BN (space group Fmm2), (010) surface | r2SCAN+rVV10 | ionization potential: 5.91 eV
gurimite (barium orthovanadate), (0001) surface plane | r2SCAN+rVV10 | ionization potential: 4.74 eV
orthorhombic GaHgSbTe(012) surface (space group I2₁2₁2₁, orthorhombic) | DFT (r2SCAN) | ionization potential: 5.00 eV
Gd(OH)3 (space group P63/m), (10-10) surface | DFT (r2SCAN) | ionization potential: 5.98 eV
tetragonal silver indium disulfide(110) surface | r2SCAN+rVV10 | ionization potential: 6.10 eV
monoclinic Cs₂O₇P₂Sr(111) surface (space group C2/c, monoclinic) | r2SCAN+rVV10 | ionization potential: 5.16 eV
monoclinic AgCdGaTe₃(010) surface (space group Cm, monoclinic) | DFT (r2SCAN) | ionization potential: 5.34 eV
Cu3Mg2AsO6 (space group R-3c), (11-20) surface | DFT (r2SCAN) | ionization potential: 5.01 eV
monoclinic AsSb₃Te₆(10-2) surface (space group P2₁/m, monoclinic) | r2SCAN+D4 | ionization potential: 4.74 eV
orthorhombic HgO₄Zn₃(010) surface (space group Pmn2₁, orthorhombic) | DFT (r2SCAN) | ionization potential: 5.90 eV
tetragonal AsFSrZn(102) surface (space group P4/nmm, tetragonal) | r2SCAN+rVV10 | ionization potential: 3.58 eV
orthorhombic lanthanum titanium trioxide(001) surface (space group Pnma, orthorhombic) | DFT (r2SCAN) | ionization potential: 2.68 eV
BaZnGeSe4 (space group Ama2), (110) surface | DFT (r2SCAN) | ionization potential: 5.99 eV
orthorhombic bismuth tellurium bromide (BiTeBr) (space group Pmmn, orthorhombic), (021) surface plane | r2SCAN+rVV10 | ionization potential: 5.73 eV
InTaO3 (space group C2/m), (001) surface | DFT (r2SCAN) | ionization potential: 5.23 eV
trigonal O₆SrTeTi(2-1-12) surface (space group P312, trigonal) | DFT (r2SCAN) | ionization potential: 6.96 eV